rhombohedral Hf$_{3}$Zr$_{3}$PtCu [R3, rhombohedral] by HSE06 -> density of states within about 0.2 eV of the Fermi level 0.729 states/eV per atom